According to TASK, Li10CuAgO8 [C2/m] has a median optical transition energy of 4.617 eV.

At the r2SCAN+D3(BJ) level, SrInGaS4 [I222] shows a median optical transition energy of 6.515 eV.

At the HSE06 hybrid DFT level, SrTi3O7 [P2_1/m] shows a median optical transition energy of 8.316 eV.

According to mBJ, MgGeP2 [Fdd2] has a median optical transition energy of 5.139 eV.

According to evGW0@r2SCAN, Mg2AgGaS4 [Fmm2] has a median optical transition energy of 8.220 eV.

According to r2SCAN50, Cd2Hg2Mg3Zn3Se10 [Pm] has a median optical transition energy of 8.611 eV.

According to HSE06 hybrid DFT, ordered MgGa2Sn0.5Ge0.5N4 [Amm2] has a median optical transition energy of 8.671 eV and a mixing energy relative to MgGa2SnN4 and MgGa2GeN4 in the Pmm2 structure of 5.078 meV atom⁻¹.

At the r2SCAN meta-GGA level, zinc-blende BP [F-43m] shows a median optical transition energy of 6.417 eV.

According to B1WC, Ga6AsP5 [R3] has a median optical transition energy of 5.205 eV.

At the TASK level, ordered SnSTe0.5Se0.5 [Pmc2_1] shows a median optical transition energy of 5.255 eV.

At the r2SCAN meta-GGA level, ordered Sn2HgS1.5Te1.5 [Pm] shows a median optical transition energy of 2.373 eV.

According to DFT (PBEsol), Ag2ZnZrSe4 [Fmm2] has a median optical transition energy of 3.675 eV.